Calculated properties

SnGe7 (Imm2, no. 44), neutral Sn vacancy defect (v_Sn), supercell of 32 atoms by HISS → density of states N(E) averaged over approximately E_F ± 0.4 eV 0.112 states/eV per atom